Computed values

At the DFT-r2SCAN level, Ca<sub>5</sub>In<sub>2</sub>P<sub>6</sub> [No. 55] shows an average volume per atom of 23 A^3/atom. At the DFT-r2SCAN level, TiAu<sub>4</sub>Al [No. 65] shows an average volume per atom of 17 A^3/atom. According to r²SCAN+rVV10, C<sub>14</sub>H<sub>11</sub>O<sub>4</sub>Rb [No. 15] has an average volume per atom of 10 A^3/atom. At the DFT-r2SCAN level, Ni<sub>5</sub>Ga<sub>6</sub> [No. 71] shows an average volume per atom of 13 A^3/atom.